DFT results

KBi<sub>2</sub>NbO<sub>6</sub> in R3, no. 146 by r2SCAN -> onset of strong absorption (10 per μm) 3.567 eV, reflectance at 589 nm 17.86 %, refractive index at 589 nm 2.464, extinction coefficient at 589 nm 0.000, refractive index at 193 nm 1.780, extinction coefficient at 193 nm 1.599
SiCl<sub>3</sub> in R-3, no. 148 by rev-vdW-DF2 -> onset of strong absorption (10 per μm) 5.114 eV, reflectance at 589 nm 8.929 %, refractive index at 589 nm 1.852, extinction coefficient at 589 nm 0.000, refractive index at 193 nm 2.086, extinction coefficient at 193 nm 0.440
YSeO3F in P-1 by HSE06 -> onset of strong absorption (10 per μm) 5.979 eV, reflectance at 589 nm 7.809 %, refractive index at 589 nm 1.776, extinction coefficient at 589 nm 0.000, refractive index at 193 nm 2.263, extinction coefficient at 193 nm 0.388
CaMgAl2O5 in Cm by PBEsol -> onset of strong absorption (10 per μm) 5.483 eV, reflectance at 589 nm 9.367 %, refractive index at 589 nm 1.882, extinction coefficient at 589 nm 0.000, refractive index at 193 nm 2.284, extinction coefficient at 193 nm 0.276